DD-PBE0 on HSE06 geometries gives an Ir-on-Zr substitution (Ir(Zr)) in m-ZrO2 (charge +2, spin 3/2, about C1 symmetry, nucleus: Ir with 6 O at 1.87 to 2.01 Å, part of the defect and with the most spin) (remark: transition-metal guests' couplings missed their lab check; the orbital term is left out, and may be large; the isotropic part lacks core polarization) an anisotropic ¹⁹³Ir hyperfine constant b (A∥ = a + 2b) of 1.20 MHz.